Calculations on RaSbO2I (Cmcm) with r²SCAN+rVV10 yield a nearest neighbours (Sb–O) of 2.10 Å, a nearest neighbours (Ra–O) of 2.80 Å and a nearest neighbours (Ra–I) of 3.54 Å. With DFT-r2SCAN, we obtain for Tl2RhW3O12 (C2/m) a nearest neighbours (W–O) of 1.87 Å, a nearest neighbours (Rh–O) of 1.95 Å and a nearest neighbours (Tl–O) of 2.76 Å. Calculations on NiAgAl2 (P4/mmm, #123) with DFT-r2SCAN yield a nearest neighbours (Ni–Al) of 2.48 Å and a nearest neighbours (Ag–Al) of 2.81 Å. Calculations on Sr2FeO3I (P4/nmm, #129) with r²SCAN+U+rVV10 yield a nearest neighbours (Fe–O) of 1.89 Å, a nearest neighbours (Sr–O) of 2.43 Å and a nearest neighbours (Sr–I) of 3.30 Å. With DFT-r2SCAN, we obtain for Cu3Se2Cl (Cc, #9) a nearest neighbours (Cu–Se) of 2.31 Å and a nearest neighbours (Cu–Cl) of 2.38 Å. Calculations on SrCaSiS4 (P21/m, #11) with DFT-r2SCAN yield a nearest neighbours (Si–S) of 2.10 Å, a nearest neighbours (Ca–S) of 2.84 Å and a nearest neighbours (Sr–S) of 3.00 Å. Calculations on MgIr2Zn3Ge2 (P3m1) with DFT-r2SCAN yield a nearest neighbours (Ir–Ge) of 2.41 Å, a nearest neighbours (Ir–Zn) of 2.62 Å and a nearest neighbours (Mg–Zn) of 2.74 Å. Calculations on SrPtZn2Ge (Imm2, #44) with DFT-r2SCAN yield a nearest neighbours (Pt–Ge) of 2.51 Å, a nearest neighbours (Zn–Ge) of 2.53 Å, a nearest neighbours (Zn–Zn) of 2.54 Å and a nearest neighbours (Sr–Zn) of 3.33 Å.